{"compound": "orthorhombic Rb2LiPO4", "space_group": "No. 36", "method": "r²SCAN shifted to the HSE06 gap", "optical absorption edge at 1 μm⁻¹ (direct transitions only) [eV]": 7.74, "calculated E_onset − Eg [eV]": 1.39, "optical absorption edge at 10 μm⁻¹ (direct transitions only) [eV]": 8.31, "direct optical absorption coefficient α at λ = 589 nm [per μm]": 0.00, "η_max of an ideal 0.5 μm thick solar cell (direct transitions only) [%]": 0.0}
{"compound": "monoclinic Ca2Pd3O8", "space_group": "No. 12", "method": "r²SCAN shifted to the HSE06 gap", "optical absorption edge at 1 μm⁻¹ (direct transitions only) [eV]": 3.04, "calculated E_onset − Eg [eV]": 0.22, "optical absorption edge at 10 μm⁻¹ (direct transitions only) [eV]": 3.33, "direct optical absorption coefficient α at λ = 589 nm [per μm]": 0.00, "η_max of an ideal 0.5 μm thick solar cell (direct transitions only) [%]": 4.0}
{"compound": "monoclinic CsRbCO3", "space_group": "No. 15", "method": "r²SCAN shifted to the HSE06 gap", "optical absorption edge at 1 μm⁻¹ (direct transitions only) [eV]": 6.86, "calculated E_onset − Eg [eV]": 1.33, "optical absorption edge at 10 μm⁻¹ (direct transitions only) [eV]": 8.01, "direct optical absorption coefficient α at λ = 589 nm [per μm]": 0.00, "η_max of an ideal 0.5 μm thick solar cell (direct transitions only) [%]": 0.0}
{"compound": "monoclinic C10H10Cl2", "space_group": "No. 4", "method": "r²SCAN+rVV10 shifted to the HSE06 gap", "optical absorption edge at 1 μm⁻¹ (direct transitions only) [eV]": 4.83, "calculated E_onset − Eg [eV]": 0.17, "optical absorption edge at 10 μm⁻¹ (direct transitions only) [eV]": 4.87, "direct optical absorption coefficient α at λ = 589 nm [per μm]": 0.00, "η_max of an ideal 0.5 μm thick solar cell (direct transitions only) [%]": 0.0}
{"compound": "rhombohedral ordered BaSe0.5S0.5", "space_group": "No. 160", "method": "r²SCAN+rVV10 shifted to the HSE06 gap", "optical absorption edge at 1 μm⁻¹ (direct transitions only) [eV]": 3.24, "calculated E_onset − Eg [eV]": 0.25, "optical absorption edge at 10 μm⁻¹ (direct transitions only) [eV]": 3.61, "direct optical absorption coefficient α at λ = 589 nm [per μm]": 0.00, "η_max of an ideal 0.5 μm thick solar cell (direct transitions only) [%]": 2.3}
{"compound": "monoclinic Cs2Cd3F8", "space_group": "No. 12", "method": "r²SCAN shifted to the HSE06 gap", "optical absorption edge at 1 μm⁻¹ (direct transitions only) [eV]": 6.58, "calculated E_onset − Eg [eV]": 0.76, "optical absorption edge at 10 μm⁻¹ (direct transitions only) [eV]": 7.25, "direct optical absorption coefficient α at λ = 589 nm [per μm]": 0.00, "η_max of an ideal 0.5 μm thick solar cell (direct transitions only) [%]": 0.0}
{"compound": "orthorhombic Bi2O2(SeO4)", "space_group": "No. 68", "method": "r²SCAN shifted to the HSE06 gap with spin–orbit coupling", "optical absorption edge at 1 μm⁻¹ (direct transitions only) [eV]": 3.70, "calculated E_onset − Eg [eV]": 0.65, "optical absorption edge at 10 μm⁻¹ (direct transitions only) [eV]": 4.31, "direct optical absorption coefficient α at λ = 589 nm [per μm]": 0.00, "η_max of an ideal 0.5 μm thick solar cell (direct transitions only) [%]": 0.8}
{"compound": "monoclinic SrCr3O(PO4)3", "space_group": "No. 11", "method": "r²SCAN+U shifted to the HSE06 gap", "optical absorption edge at 1 μm⁻¹ (direct transitions only) [eV]": 3.02, "calculated E_onset − Eg [eV]": 0.17, "optical absorption edge at 10 μm⁻¹ (direct transitions only) [eV]": 5.44, "direct optical absorption coefficient α at λ = 589 nm [per μm]": 0.00, "η_max of an ideal 0.5 μm thick solar cell (direct transitions only) [%]": 3.1}
{"compound": "hexagonal TmHBrCl", "space_group": "No. 186", "method": "r²SCAN+rVV10 shifted to the HSE06 gap", "remark": "4f levels left out", "optical absorption edge at 1 μm⁻¹ (direct transitions only) [eV]": 5.21, "calculated E_onset − Eg [eV]": 0.14, "optical absorption edge at 10 μm⁻¹ (direct transitions only) [eV]": 5.31, "direct optical absorption coefficient α at λ = 589 nm [per μm]": 0.00, "η_max of an ideal 0.5 μm thick solar cell (direct transitions only) [%]": 0.0}
{"compound": "orthorhombic Mg2Mn3O8", "space_group": "No. 31", "method": "r²SCAN+U shifted to the HSE06 gap", "optical absorption edge at 1 μm⁻¹ (direct transitions only) [eV]": 3.60, "calculated E_onset − Eg [eV]": 0.14, "optical absorption edge at 10 μm⁻¹ (direct transitions only) [eV]": 3.87, "direct optical absorption coefficient α at λ = 589 nm [per μm]": 0.00, "η_max of an ideal 0.5 μm thick solar cell (direct transitions only) [%]": 0.9}
{"compound": "trigonal MnScInBr6", "space_group": "No. 149", "method": "r²SCAN+U+rVV10 shifted to the HSE06 gap", "optical absorption edge at 1 μm⁻¹ (direct transitions only) [eV]": 3.18, "calculated E_onset − Eg [eV]": 0.20, "optical absorption edge at 10 μm⁻¹ (direct transitions only) [eV]": 3.29, "direct optical absorption coefficient α at λ = 589 nm [per μm]": 0.00, "η_max of an ideal 0.5 μm thick solar cell (direct transitions only) [%]": 2.8}
{"compound": "orthorhombic RbCa2IO6", "space_group": "No. 58", "method": "r²SCAN shifted to the HSE06 gap", "optical absorption edge at 1 μm⁻¹ (direct transitions only) [eV]": 5.39, "calculated E_onset − Eg [eV]": 0.70, "optical absorption edge at 10 μm⁻¹ (direct transitions only) [eV]": 5.92, "direct optical absorption coefficient α at λ = 589 nm [per μm]": 0.00, "η_max of an ideal 0.5 μm thick solar cell (direct transitions only) [%]": 0.0}
{"compound": "triclinic C15H15N3O3S", "space_group": "No. 2", "method": "r²SCAN+rVV10 shifted to the HSE06 gap", "optical absorption edge at 1 μm⁻¹ (direct transitions only) [eV]": 4.19, "calculated E_onset − Eg [eV]": 0.04, "optical absorption edge at 10 μm⁻¹ (direct transitions only) [eV]": 4.22, "direct optical absorption coefficient α at λ = 589 nm [per μm]": 0.00, "η_max of an ideal 0.5 μm thick solar cell (direct transitions only) [%]": 0.0}
{"compound": "monoclinic K2NaInCl4", "space_group": "No. 10", "method": "r²SCAN+rVV10 shifted to the HSE06 gap", "optical absorption edge at 1 μm⁻¹ (direct transitions only) [eV]": 4.10, "calculated E_onset − Eg [eV]": 0.21, "optical absorption edge at 10 μm⁻¹ (direct transitions only) [eV]": 4.42, "direct optical absorption coefficient α at λ = 589 nm [per μm]": 0.00, "η_max of an ideal 0.5 μm thick solar cell (direct transitions only) [%]": 0.0}
{"compound": "BaGaSbS4", "space_group": "P21/m", "method": "r²SCAN+rVV10 shifted to the HSE06 gap", "optical absorption edge at 1 μm⁻¹ (direct transitions only) [eV]": 3.17, "calculated E_onset − Eg [eV]": 0.10, "optical absorption edge at 10 μm⁻¹ (direct transitions only) [eV]": 3.47, "direct optical absorption coefficient α at λ = 589 nm [per μm]": 0.00, "η_max of an ideal 0.5 μm thick solar cell (direct transitions only) [%]": 2.9}
{"compound": "trigonal CsMo3Br3Cl4", "space_group": "No. 163", "method": "r²SCAN+U+rVV10 shifted to the HSE06 gap", "optical absorption edge at 1 μm⁻¹ (direct transitions only) [eV]": 3.87, "calculated E_onset − Eg [eV]": 0.01, "optical absorption edge at 10 μm⁻¹ (direct transitions only) [eV]": 3.90, "direct optical absorption coefficient α at λ = 589 nm [per μm]": 0.00, "η_max of an ideal 0.5 μm thick solar cell (direct transitions only) [%]": 0.1}